Computed values

formula  symmetry  system  method  computed band-gap energy [eV]  experiment
α2-trititanium aluminide  -  (0001) slab, slab thickness = 4.6 Å  GGA-PBEsol  0.00  bulk Ti3Al (P63/mmc): band gap 0 eV (metallic, no gap)
akimotoite (magnesium metasilicate)  R-3, #148  (0001) slab, slab thickness = 9.1 Å  revTPSS  4.08  bulk MgSiO3 (enstatite, Pbca): band gap 8.8 eV (300 K, normal-incidence specular reflectance)
ScInO3 (scandium indium oxide)  R3c, #161  -  LDA  2.97  -
ZnWO4  P2/c  (001) surface, 5.0 Å film  HSE06@PBE  5.71  -
Cs5RbO6 (cesium rubidium oxide)  Imm2, #44  -  HSE06@PBE  3.41  -
CdHgZnTe3 (cadmium mercury zinc telluride)  C2, #5  -  r²SCAN  0.64  -
ZnCdSeTe  R3m, #160  (11-20) slab, slab thickness = 6.5 Å  HSE06@PBE  2.31  -
GaInPAs  Pm, #6  -  GGA-PBEsol  0.35  -
Nb2Mn intermetallic  -  (0001)-cut slab, ~11 Å slab cut parallel to {111} of the cubic parent structure, with Ti occupying the outermost Nb sites  GGA-PBEsol  0.00  -
CaPd2P2 (calcium palladium phosphide)  I4/mmm, #139  (100) slab, slab thickness = 6.2 Å  r2SCAN+rVV10  0.00  bulk CaPd2P2 (ThCr2Si2 type, I4/mmm): band gap 0 eV (a metal, no gap)
Hf2ZrNi3Al3 intermetallic  Amm2, #38  -  GGA-PBEsol  0.00  -
diarsenic triselenide  R-3m, #166  -  HSE06+D3(BJ)  0.52  As2Se3 (amorphous): optical gap 1.76 eV (Tauc plot)